First-principles data

| compound | symmetry | system | method | remark | ΔHf [eV/atom] |
|---|---|---|---|---|---|
| Ag2Pt4SSe5 | #8 | - | HSE06 | - | -0.4 |
| LaScSe3 | #11 | - | MACE-MPA-0 (machine-learned potential) | - | -1.8 |
| BiCa4N2SbZn2 | #139 | - | r2SCAN | - | -0.8 |
| InMgRh2 | #225 | - | HSE06 | doubtful: it includes the strain energy of another functional's geometry | -0.8 |
| Ge3Mg5O12Zn | #1 | - | PBEsol+D3(BJ) | doubtful: it includes the strain energy of another functional's geometry | -2.2 |
| La3Pd2Au3 | Cmcm | - | r2SCAN+SOC | doubtful: it includes the strain energy of another functional's geometry | -0.9 |
| Y6P2SbAs3 | Cm | - | PBEsol | - | -1.5 |
| Bi5S4SbTe5 | #8 | 2D form, 1 layer | PET-OMat-S+D3(BJ) (machine-learned potential) | - | -0.2 |
| PdPt3S8 | #166 | - | rev-vdW-DF2 | - | -0.4 |
| Pb3SeSn3Te5 | #10 | - | mBEEF | doubtful: it includes the strain energy of another functional's geometry | -0.3 |
| Y2SnC | R-3m | - | LDA | doubtful: it includes the strain energy of another functional's geometry | -0.6 |
| PtRhTiZn | #119 | - | r2SCAN+SOC | - | -0.9 |
| MgTa2S4 | Pnnm | - | PBEsol | - | -1.3 |
| BiSbSeTe2 | R-3m | sheet, 1 layer | HSE06+D3(BJ) | doubtful: it includes the strain energy of another functional's geometry | -0.1 |
| GeS4Si | #4 | - | PBEsol+D3(BJ) | doubtful: it includes the strain energy of another functional's geometry | -0.6 |
| AgNCO | R-3 | - | HSE06 | - | 0.4 |
| RbKCaH4 | I4mm | - | r2SCAN | - | -0.4 |
| SrAgZn2In | Imm2 | - | BEEF-vdW | doubtful: it includes the strain energy of another functional's geometry | -0.2 |
| Au3PdW | #8 | - | r2SCAN | - | 0.3 |
| Mg2O4SnZn | #6 | - | HSE06 | - | -1.9 |
| LaLiPd | #189 | - | PBEsol | - | -0.5 |
| CoNiPt4 | #123 | - | HSE06 | doubtful: it includes the strain energy of another functional's geometry | -0.3 |
| BiIn2Ni2 | #156 | - | HSE06 | doubtful: it includes the strain energy of another functional's geometry | -0.1 |
| La3GaB | C2/m | - | r2SCAN | - | -0.2 |
| HfP3Rh6Si | #174 | - | PBEsol | - | -0.9 |
| O7Sr2Ta2 | #12 | - | r2SCAN+D3(BJ) | - | -3.2 |
| Al2MnRe3 | #38 | - | SOGGA | - | -0.2 |
| AgS3ScSeTi | #12 | - | PBEsol | - | -1.2 |
| CLaMo2Si2 | #123 | - | r2SCAN | - | -0.5 |
| CaIr2GaSi | P4/nmm | - | r2SCAN+SOC | - | -0.9 |
| Ag2Mo5 | #139 | - | rMS-RPBEl | doubtful: it includes the strain energy of another functional's geometry | 0.3 |
| CdGaNO | Pca21 | - | PBEsol | - | -0.8 |